DFT results

At the HSE06 level, ScRbAs₂O₇ [P2₁/c] shows a calculated electronic band gap of 5.84 eV.
According to r2SCAN, Yb₂C₃N₆ [R3̄c] has a ΔHf of -0.74 eV atom⁻¹.